{"compound": "triclinic NaGdP₂S₆", "space_group": "P1̄, triclinic", "method": "r2SCAN", "calculated smallest valence-to-conduction band separation at the same k-point [eV]": 2.61}
{"compound": "monoclinic CsAs₃O₈", "space_group": "C2/c, monoclinic", "method": "r2SCAN", "As–O nearest-neighbor distance [Å]": 1.69, "Cs–O nearest-neighbor distance [Å]": 3.10}